wurtzite aluminium nitride (#186), nickel interstitial (Ni_{i}), q = +2, 2 unpaired e⁻, directional avg., excl. free-carrier scattering by r2SCAN + T-matrix and Boltzmann transport (remark: this method missed its lab check on dopants that give free carriers; the defect's scattering is probably a little low; leaves out scattering by the defect's spin or reorientation) -> lattice thermal conductivity at room temperature for a defect concentration of 1 × 10¹⁷ cm⁻³ 344 W m-1 K-1, lattice thermal conductivity at room temperature for a defect concentration of 1 × 10¹⁸ cm⁻³ 337 W m-1 K-1, phononic thermal conductivity at room temperature with 1 × 10¹⁹ defects per cubic centimetre 289 W m-1 K-1, 300 K lattice thermal conductivity at a defect density of 1E20 cm-3 154 W m-1 K-1, phonon thermal conductivity at room temperature and a defect density of 1 × 10²¹ cm⁻³ 52.2 W m-1 K-1
cubic diindium trioxide, vacancy on O's site, q = +2, defect density 1×10²⁰ cm⁻³, without phonon-carrier scattering by HSE06 (partly with r2SCAN force constants) + T-matrix and Boltzmann transport (remark: the same calculation in r2SCAN missed its lab check on dopants that give free carriers; the defect's scattering is probably a little low; the change in the bonds probably reaches beyond the atoms calculated; a lower structure may have been missed; this charge state may not be the stable one) -> lattice thermal conductivity κ_L at room temperature for a boundary mean free path of 20 nm 3.41 W m-1 K-1, lattice thermal conductivity κ_L at room temperature for a boundary mean free path of 100 nm 5.44 W m-1 K-1, lattice thermal conductivity κ_L at room temperature for a boundary mean free path of 1000 nm 8.93 W m-1 K-1
zinc-blende AlAs (F-43m), H on As's site, charge +2, H relaxed off the site, no free-carrier scattering, 1e20 defects/cm³ by HSE06 (partly with r2SCAN force constants) + T-matrix and Boltzmann transport (remark: the same calculation in r2SCAN missed its lab check on dopants that give free carriers; the defect's scattering is probably a little low) -> phonon thermal conductivity at room temperature with defect-induced force-constant changes but no mass difference 23.6 W m-1 K-1
3C-carborundum (#216), fluorine substituting for carbon (FC), q = +3, defect density 1×10²⁰ cm⁻³, without phonon-carrier scattering by HSE06 (partly with r2SCAN force constants) + T-matrix and Boltzmann transport (remark: the same calculation in r2SCAN missed its lab check on dopants that give free carriers; rough, as a distortion around the defect is nearly unstable) -> LTC at room temperature with the defect modelled solely by its mass difference ΔM 520 W m-1 K-1
c-boron monoarsenide, tantalum interstitial (Ta_{i}), charge state +1, free-carrier scattering neglected by r2SCAN + T-matrix and Boltzmann transport (remark: this method missed its lab check on dopants that give free carriers) -> lattice thermal conductivity at room temperature for a defect concentration of 1 × 10¹⁷ cm⁻³ 1370 W m-1 K-1, lattice thermal conductivity at room temperature for a defect concentration of 1 × 10¹⁸ cm⁻³ 941 W m-1 K-1, phononic thermal conductivity at room temperature with 1 × 10¹⁹ defects per cubic centimetre 279 W m-1 K-1, 300 K lattice thermal conductivity at a defect density of 1E20 cm-3 65.5 W m-1 K-1
zinc-blende GeSi (F-43m), Be on Si's site, ordered model, charge -2, no free-carrier scattering, 1e20 defects/cm³ by HSE06 (partly with r2SCAN force constants) + T-matrix and Boltzmann transport (remark: the same calculation in r2SCAN missed its lab check on dopants that give free carriers; the change in the bonds probably reaches beyond the atoms calculated; the real, disordered material conducts heat much less well) -> lattice thermal conductivity κ_L at room temperature for a boundary mean free path of 20 nm 9.66 W m-1 K-1, lattice thermal conductivity κ_L at room temperature for a boundary mean free path of 100 nm 24.8 W m-1 K-1, lattice thermal conductivity κ_L at room temperature for a boundary mean free path of 1000 nm 56.3 W m-1 K-1
ZB indium monophosphide, antimony substituting for indium (SbIn), q = +2, defect density 1×10²⁰ cm⁻³, without phonon-carrier scattering by HSE06 (partly with r2SCAN force constants) + T-matrix and Boltzmann transport (remark: the same calculation in r2SCAN missed its lab check on dopants that give free carriers; the defect's scattering is probably a little low) -> phonon thermal conductivity at room temperature with defect-induced force-constant changes but no mass difference 44.3 W m-1 K-1
α-Al2O3 (R-3c), Sb on Al's site, neutral, 1e20 defects/cm³ by HSE06 (partly with r2SCAN force constants) + T-matrix and Boltzmann transport (remark: the same calculation in r2SCAN missed its lab check; may not be converged in the phonon mesh) -> 300 K lattice thermal conductivity k_⊥c 25.2 W m-1 K-1, lattice contribution to the thermal conductivity in the c direction at room temperature 26.0 W m-1 K-1
IGZO (#160), phosphorus substituting for indium (PIn), ordered cell, q = +2, no phonon-electron scattering, n_def = 1e20 cm⁻³, isotropic average by HSE06 (partly with r2SCAN force constants) + T-matrix and Boltzmann transport (remark: the same calculation in r2SCAN missed its lab check on dopants that give free carriers; the real, disordered material conducts heat much less well) -> LTC at room temperature with the defect modelled solely by its mass difference ΔM 23.8 W m-1 K-1
zinc-blende gallium monoarsenide, aluminum interstitial (Al_{i}), q = +1, defect density 1×10²⁰ cm⁻³, without phonon-carrier scattering by r2SCAN + T-matrix and Boltzmann transport (remark: this method missed its lab check on dopants that give free carriers; the defect's scattering is probably a little low) -> lattice thermal conductivity κ_L at room temperature with the defect modeled as a massless force-constant perturbation 22.2 W m-1 K-1
alpha-Ga2O3 (R-3c), P on O's site, charge -1, no free-carrier scattering, 1e20 defects/cm³ by HSE06 (partly with r2SCAN force constants) + T-matrix and Boltzmann transport (remark: the same calculation in r2SCAN missed its lab check on dopants that give free carriers; the defect's scattering is probably a little low) -> 300 K lattice thermal conductivity k_⊥c 11.0 W m-1 K-1, lattice contribution to the thermal conductivity in the c direction at room temperature 12.2 W m-1 K-1
rock-salt magnesium monoxide, platinum substituting for magnesium (PtMg), q = +2, defect density 1×10²⁰ cm⁻³, without phonon-carrier scattering by HSE06 (partly with r2SCAN force constants) + T-matrix and Boltzmann transport (remark: the same calculation in r2SCAN missed its lab check on dopants that give free carriers; the defect's scattering is probably a little low) -> phonon thermal conductivity at room temperature with defect-induced force-constant changes but no mass difference 48.5 W m-1 K-1
boron nitride (#216), nickel substituting for boron (NiB), neutral charge state, spin magnetic moment 3 μ_B by HSE06 (partly with r2SCAN force constants) + T-matrix and Boltzmann transport (remark: the same calculation in r2SCAN missed its lab check; leaves out scattering by the defect's spin or reorientation; from a small supercell, whose images affect the defect strongly) -> lattice thermal conductivity at room temperature for a defect concentration of 1 × 10¹⁷ cm⁻³ 900 W m-1 K-1, lattice thermal conductivity at room temperature for a defect concentration of 1 × 10¹⁸ cm⁻³ 867 W m-1 K-1, phononic thermal conductivity at room temperature with 1 × 10¹⁹ defects per cubic centimetre 720 W m-1 K-1, 300 K lattice thermal conductivity at a defect density of 1E20 cm-3 388 W m-1 K-1, phonon thermal conductivity at room temperature and a defect density of 1 × 10²¹ cm⁻³ 126 W m-1 K-1
wurtzite zinc monoxide (#186), germanium substituting for zinc (GeZn), q = +2, defect density 1×10²⁰ cm⁻³, without phonon-carrier scattering by HSE06 (partly with r2SCAN force constants) + T-matrix and Boltzmann transport (remark: the same calculation in r2SCAN missed its lab check on dopants that give free carriers; the defect's scattering is probably a little low) -> 300 K lattice thermal conductivity k_⊥c 41.7 W m-1 K-1, lattice contribution to the thermal conductivity in the c direction at room temperature 42.2 W m-1 K-1
zinc-blende AlP (F-43m), Co on Al's site, charge -1, 3 unpaired electrons, no free-carrier scattering, 1e20 defects/cm³ by PBEsol (partly with r2SCAN force constants) + T-matrix and Boltzmann transport (remark: the same calculation in r2SCAN missed its lab check on dopants that give free carriers; the defect's scattering is probably a little low; leaves out scattering by the defect's spin or reorientation) -> phonon thermal conductivity at room temperature with defect-induced force-constant changes but no mass difference 74.9 W m-1 K-1
wurtzite GaN (P63mc), Bi on Ga's site, neutral, averaged over directions by PBEsol (partly with r2SCAN force constants) + T-matrix and Boltzmann transport (remark: the same calculation in r2SCAN missed its lab check; rough, as it's largely extrapolated to long waves) -> phonon thermal conductivity at room temperature and a defect density of 1 × 10²¹ cm⁻³ 22.1 W m-1 K-1
C (Fd-3m), Mg on C's site, charge +1, 3 unpaired electrons, no free-carrier scattering, 1e20 defects/cm³ by HSE06 (partly with r2SCAN force constants) + T-matrix and Boltzmann transport (remark: the same calculation in r2SCAN missed its lab check on dopants that give free carriers; leaves out scattering by the defect's spin or reorientation; from a small supercell, whose images affect the defect strongly) -> lattice thermal conductivity κ_L at room temperature for a boundary mean free path of 20 nm 63.9 W m-1 K-1, lattice thermal conductivity κ_L at room temperature for a boundary mean free path of 100 nm 177 W m-1 K-1, lattice thermal conductivity κ_L at room temperature for a boundary mean free path of 1000 nm 357 W m-1 K-1
elemental silicon-I, substitutional bismuth (BiSi), charge state +1, free-carrier scattering neglected by PBEsol (partly with r2SCAN force constants) + T-matrix and Boltzmann transport (remark: the same calculation in r2SCAN missed its lab check on dopants that give free carriers; rough, as it's largely extrapolated to long waves; from a small supercell, whose images affect the defect strongly) -> phonon thermal conductivity at room temperature and a defect density of 1 × 10²¹ cm⁻³ 14.7 W m-1 K-1
diamond-cubic germanium (#227), substitutional hafnium (HfGe), uncharged, Hf shifted off its lattice site, akin to an interstitial next to a vacancy, 1E20 defects per cm³ by r2SCAN + T-matrix and Boltzmann transport (remark: this method missed its lab check; rough, as its electronic state depends on the k-points) -> lattice thermal conductivity κ_L at room temperature for a boundary mean free path of 20 nm 4.94 W m-1 K-1, lattice thermal conductivity κ_L at room temperature for a boundary mean free path of 100 nm 7.28 W m-1 K-1, lattice thermal conductivity κ_L at room temperature for a boundary mean free path of 1000 nm 9.46 W m-1 K-1
monoclinic ZrO2 (P21/c), N on O's site, threefold O site, charge -1, no free-carrier scattering, 1e20 defects/cm³, averaged over directions by r2SCAN + T-matrix and Boltzmann transport (remark: this method missed its lab check on dopants that give free carriers; the defect's scattering is probably a little low; the host's anharmonic force constants fit less well than usual) -> lattice thermal conductivity κ_L at room temperature for a boundary mean free path of 20 nm 5.11 W m-1 K-1, lattice thermal conductivity κ_L at room temperature for a boundary mean free path of 100 nm 7.52 W m-1 K-1, lattice thermal conductivity κ_L at room temperature for a boundary mean free path of 1000 nm 9.79 W m-1 K-1
cubic boron monophosphide, cobalt substituting for boron (CoB), defect charge +1, spin moment 1 μ_B, phonon-electron scattering not included by r2SCAN + T-matrix and Boltzmann transport (remark: this method missed its lab check on dopants that give free carriers; leaves out scattering by the defect's spin or reorientation; rough, as its spin state depends on the k-points) -> lattice thermal conductivity at room temperature for a defect concentration of 1 × 10¹⁷ cm⁻³ 462 W m-1 K-1, lattice thermal conductivity at room temperature for a defect concentration of 1 × 10¹⁸ cm⁻³ 407 W m-1 K-1, phononic thermal conductivity at room temperature with 1 × 10¹⁹ defects per cubic centimetre 259 W m-1 K-1, 300 K lattice thermal conductivity at a defect density of 1E20 cm-3 99.6 W m-1 K-1